Simulation summary

8H hexagonal perovskite TaCrBa$_2$O$_6$ (temperature: 300, mass of: Ta, mass: 92.9) was studied in Boltzmann equation in r²SCAN+U, with Ta's mass set to 92.9 (remark: without scattering by spins), where its κ$_{lat}$,b(300 K) from r²SCAN+U BTE calculations with the mass of one atomic species changed equals 5.92 W/(m K) and its κ$_L$ along c at room temperature (r2SCAN+U BTE, modified mass for one element) equals 5.56 W/(m K).
SrFe2OS2 (space group Pmmn) was studied in HSE, where its theoretical minimum vertical gap between the valence and conduction bands equals 2.52 eV.
WIn$_2$O$_6$ (space group P4$_2$/mnm) was studied in Boltzmann equation in the hybrid HSE06, where its relative coherence contribution to the lattice thermal conductivity at room temperature (BTE, HSE06) equals 5.24 %, its HSE06 Boltzmann-transport lattice thermal conductivity anisotropy (highest/lowest direction) at room temperature equals 1.01, its min. principal κ$_L$ (300 K, BTE, HSE06) equals 10.26 W/(m K), its average fractional linewidth Γ/ω at room temperature from the HSE06 phonon BTE equals 2.64 %, its average lattice thermal conductivity at room temperature from the Boltzmann transport equation (HSE06) equals 10.34 W/(m K) and its HSE06 mean lattice thermal conductivity κ$_{lat}$ at room temperature including boundary scattering in 20 nm grains equals 4.23 W/(m K).
Within HSE, alpha-SrCN$_2$ is found to have a theoretical band gap of 4.8 eV.
Ti$_4$CN (space group Imma) was studied in r²SCAN, where its density equals 4.69 g cm⁻³, its E$_{compound}$ − E$_{competing}$ phases equals 37 meV atom⁻¹, its cohesive energy (E$_{coh}$) equals 6.26 eV/atom and its total DOS at the Fermi energy equals 0.49 per eV per atom.
Ga$_2$Ge$_2$Se$_5$ (space group Pna2$_1$) was studied in r²SCAN, where its maximum directional lattice thermal conductivity at room temperature from the Boltzmann transport equation with r2SCAN equals 2.58 W/(m K).
MnMg$_3$Te$_4$ (space group P-4m2) was studied in Boltzmann equation in r²SCAN (remark: without scattering by spins), where its κ$_L$,max/κ$_L$,min at room temperature (r2SCAN, BTE) equals 1.03, its lattice thermal conductivity along the least conductive direction at room temperature (BTE, r2SCAN) equals 11.86 W/(m K), its Tr(κ$_L$)/3 at room temperature from DFT (r2SCAN) and the Boltzmann transport equation equals 12.09 W/(m K) and its r²SCAN κ$_l$,avg at room temperature and grain size d = 50 nm equals 3.7 W/(m K).
Within r²SCAN, the (110) surface plane of Zn$_2$BaO$_3$ (space group Immm) is found to have a surface energy per unit area of 0.9 J/m².
Within r²SCAN, Ga$_2$MgTe$_4$ (space group I-4) is found to have a maximum directional lattice thermal conductivity at room temperature from the Boltzmann transport equation with r2SCAN of 5.55 W/(m K).
Within a photodiode's simulation (drift-diffusion from r²SCAN and HSE06, with an input set by hand), NaBO$_2$ (space group R-3c) (wavelength: 248, thickness: 2000, diameter: 50, bias: 3, gap: HSE06, bands: semilocal, hole mobility: 0.5) (remark: with an input set by hand) is found to have a photodiode quantum efficiency (QE) at 248 nm of 0.00 % and a product of 3 dB bandwidth and QE of 0.00 GHz.
Within r²SCAN, Co$_2$Si$_3$ (space group P-4c2) is found to have an enthalpy of formation of -0.2 eV/atom.
Ga$_{12}$BaO$_{19}$ (space group P6$_3$mc) was studied in HSE, where its net magnetic moment μ equals 0.0 μB per atom.
ScTiAs (space group P4/nmm) was studied in GGA-PBEsol, where its density equals 5.36 g cm⁻³, its E$_{compound}$ − E$_{competing}$ phases equals -72 meV atom⁻¹ and its total DOS at the Fermi energy equals 1.02 per eV per atom.
Zr$_4$Sr$_3$BaO$_{12}$ (space group P4/mmm) was studied in r²SCANh, where its ε$_∞$ equals 4.08, its frequency of the lowest Γ-point optical mode equals -49 cm^-1 and its highest phonon frequency at Γ with the non-analytical term correction equals 797 cm^-1.
Within HSE06+D3, TeF$_4$ (space group P2$_1$2$_1$2$_1$) is found to have a net magnetic moment μ of 0.0 μB per atom.
Within r²SCAN with the gap of HSE06, with independent particles, Ir1 O12 Pr6 (space group #148) is found to have an extinction coefficient κ of the film at a wavelength of 193 nm of 0.62 and a film refractive index at 193 nm of 2.61.
HfY$_2$N$_3$ (space group Immm) was studied in Meep, on r²SCAN, where its 365 nm extinction ratio as a wire-grid polarizer equals 9.2 dB and its TM transmittance of the wire-grid polarizer at 365 nm equals 79 %.
Within r²SCAN+rVV10, Sr8Sb4OF2 (space group I4/mmm) is found to have a density of 4.78 g cm⁻³, an E$_{compound}$ − E$_{competing}$ phases of 18 meV atom⁻¹ and a cohesive energy (E$_{coh}$) of 4.21 eV/atom.
Within fully quasi-harmonic phonons in HSE06 (with r²SCAN's k-mesh correction), TaLaCa$_2$O$_6$ (space group Pc) is found to have a mean linear thermal expansivity at room temperature from fully quasi-harmonic HSE06 phonons of 9.3 ppm/°C.
Within r²SCAN, CaLaHg6 (space group P-6m2) is found to have an rms Fermi velocity of 5.58 10⁵ m/s, an ω$_p$ (E ∥ a) of 4.52 eV, a plasma frequency for light polarized along b of 4.52 eV and a plasma frequency along the c axis of 4.39 eV.
LaRuSi3 (space group I4mm) was studied in r²SCAN, where its intrinsic resistivity at 300 K equals 27 micro-ohm cm.
Y$_2$O$_2$Te (space group C2/c) (temperature: 300) was studied in Boltzmann equation in r²SCAN, where its average lattice thermal conductivity at room temperature (r2SCAN) equals 5.2 W/(m K), its lattice thermal conductivity along the least conductive direction at room temperature (BTE, r2SCAN) equals 2.48 W/(m K), its κ$_L$,max/κ$_L$,min at room temperature (r2SCAN, BTE) equals 2.76, its mean relative spectral width of the phonon modes at room temperature from Boltzmann transport theory at the r²SCAN level equals 1.74 % and its off-diagonal share of the lattice thermal conductivity at room temperature from r2SCAN Boltzmann transport equals 4.43 %.
In$_2$RaP$_2$ (space group P6$_3$/mmc) was studied in a fit to the RPA's screening (on r²SCAN's bands), where its inverse screening length μ equals 1.19 Å⁻¹.
Within LDA, Zn$_4$Ca$_2$Sr (space group Immm) is found to have a density of 4.34 g cm⁻³, an E$_{compound}$ − E$_{competing}$ phases of 45 meV atom⁻¹ and a total DOS at the Fermi energy of 0.85 per eV per atom.